First-principles data

HSE06-D3(BJ)//r²SCAN+rVV10 predicts that the reaction SiHCl(g) + H* → SiH2Cl* (insertion in a surface bond) at a surface Si atom on H-terminated Si(001)-(2×1) (2.36 nm² slab cell) (remark: not checked against measurements) has an adsorption energy of the reactant before it reacts (negative values mean binding) of -1.14 eV and a reaction energy from separated reactants to product of -2.61 eV.